Calculated properties

crystal  space group  case  theory  remark  result
initially clean m-HfO2(-111) with an adsorbed HBr density of 1.5 × 10¹⁴ cm⁻²  -  surface unit cell of 1.31 nm²  r2SCAN+rVV10  -  shift of the vacuum level from the unmodified surface (against the potential deep in the slab) 0.18 eV
isolated Cl⁰–Y⁰ atom pair  -  lowest state found, E(AB) − E(A) − E(B)  scalar-relativistic LDA  not checked against measurements  interaction energy (0.2 Å apart) 11960.1 eV; interaction energy (0.25 Å apart) 7313.4 eV; interaction energy (0.3 Å apart) 4779.6 eV; interaction energy (0.35 Å apart) 3313.4 eV; interaction energy (0.4 Å apart) 2387.2 eV; interaction energy (0.45 Å apart) 1708.7 eV
clean TiN(100) surface  -  tricarbonyl(trimethylenemethane)ruthenium adsorbed on a full inhibitor layer of aniline (bound by aniline → C6H6N* + ½ H2; 4.5 per nm²), less one molecule per cell,, 1.78 nm² surface unit cell  r2SCAN+rVV10  -  shortest distance from the molecule's O to an inhibitor's H 2.20 Å; shortest distance from the molecule's O to the surface's Ti 2.32 Å; height of the precursor's Ru above the undisturbed layer's top heavy atom -1.5 Å; net Bader charge of the adsorbed molecule -0.11 e
Sn on S's site in free-standing monolayer 2H-MoS2  -  -  HSE06  such values missed their lab check  transition level above valence band (+2/+1) -0.47 eV; transition level below conduction band (+2/+1) 2.70 eV; transition level relative to the vacuum level (+2/+1) -6.85 eV; transition level above valence band (+1/0) 0.38 eV; transition level below conduction band (+1/0) 1.84 eV; transition level relative to the vacuum level (+1/0) -5.99 eV
sinoite (disilicon dinitride oxide)  -  P substitutional on O (P_{O})  r2SCAN  -  distance from the P atom to its nearest neighbour, Si (charge 0) 2.16 Å; displacement of the P atom from the lattice site (charge 0) 0.92 Å; distance from the P atom to its nearest neighbour, Si (charge -1) 2.10 Å; displacement of the P atom from the lattice site (charge -1) 0.93 Å
the reaction Mo(N(CH3)2)4* → Mo(N(CH3)2)3* + N(CH3)2* on Si-terminated tetragonal MoSi2(112) precovered with 6.1 Cl per nm²  -  1.65 nm² cell  r2SCAN+rVV10//rev-vdW-DF2  the same calculation in rev-vdW-DF2 missed its lab check on clean surfaces' barriers; the surface itself rearranges; includes a transfer of charge that depends on the cell, and is probably overstated; the layer rearranges into a higher form than its reference, and a lower one may exist; the search may have missed a lower arrangement of the layer; may include a further rebuilding of the surface  activation barrier from the adsorbed reactant 1.84 eV
pre-reactive complex of the abstraction Al(CH3)2Cl + CH3 → Al(CH2)(CH3)Cl + CH4 in the gas phase  -  spin multiplicity 2  ωB97X-D3(BJ)  -  entropy at 298 K and 1 bar relative to the separated reactants -124.5 J/(mol K); Al-C distance (additional bond between the two reactants) 2.44 Å; Al-C Mayer bond order (additional bond between the two reactants) 0.39; total Hirshfeld charge on the first reactant's atoms -0.17 e; net spin population on the first reactant's atoms 0.20
wurtzite Al0.75Sc0.25N with Gd on 4.17% of the cation sites  -  stress-free, one quasi-random Al34Sc12Gd2N48 cell  HSE06  not checked against measurements  lattice constant a 3.252 Å; lattice constant c 5.032 Å
interstitial H near the interface of Al2O3 on GaN(0001)  -  3.7 Å into the amorphous Al2O3 from interface 1, the Ga face, (0001), of GaN against Al2O3, bonded to 1 O at charge +1, bonded to 2 Al at charge -1, Fermi level at the VBM of GaN, against H2 molecules  HISS  one site in one model; not checked against measurements  formation energy (charge 0) 2.49 eV; formation energy (charge -1) 3.71 eV
gas-phase reaction GeCl3Br → GeCl2Br + Cl  -  -  CCSD(T)//PBE0-D3(BJ)  -  bond dissociation enthalpy at 298 K 366.6 kJ/mol
clean (0001) face of Al2O3 in the alpha phase  -  Br atom (bonded to Al of the surface) of reacted HBr (split into Br (on Al) and H (on O)), at a coverage of 0.73/nm²  PBEsol ΔSCF on r2SCAN+rVV10 geometries  its lab check passed, but had no case like this; other products may be lower  core-level Br 3d5/2 binding energy (from the vacuum level of the adsorbate-free surface, calibrated to one measured line) 73.98 eV
gas-phase reaction AlH2(NCO) → AlH2 + NCO  -  -  CCSD(T)//PBE0-D3(BJ)  not checked against measurements  bond dissociation enthalpy at 298 K 518.1 kJ/mol
WBe12  I4/mmm  r2SCAN structure  r2SCAN + spin-orbit coupling  -  mean Fermi velocity 7.85 ×10⁵ m/s
reactant complex of the gas-phase ligand exchange SiH3N(CH3)2 + Al(C2H5)3 → SiH3CH2CH3 + Al(N(CH3)2)(C2H5)2  -  singlet state  PBE0-D3(BJ)//ωB97X-D3(BJ)  not checked against measurements  enthalpy at 298 K relative to the separated reactants -90.8 kJ/mol
bare W(110)  -  reaction MoOCl4 → MoOCl3* + Cl* at a full inhibitor layer of butanethiol (bound by BuSH → C4H9* + S* + ½ H2; 2.7 per nm²), 1.48 nm² cell  optB88-vdW//r2SCAN+rVV10  not checked against measurements; an unconfirmed saddle; the inhibitors move aside, over an unknown barrier  transition-state energy (relative to the separated reactants) -1.85 eV; activation barrier (from the adsorbed state) 0.44 eV
Te-substituted GaN (P63mc, N-site dopant fraction 1.39%, dopant density 6.1×10²⁰ cm⁻³)  -  periodic dopants in the neutral charge state, lattice vectors of the r2SCAN-relaxed undoped host, spin-orbit effects omitted  TASK on r2SCAN geometries  not checked against measurements  band velocity relative to the undoped band's (corrected for the array's band folding, at the Fermi surface) 0.99; spectral weight kept by the unfolded band (at the Fermi surface) 93 %; share of the band on Te (at the Fermi surface) 0.4 %; share of the band on the replaced atom before doping (at the Fermi surface) 0.9 %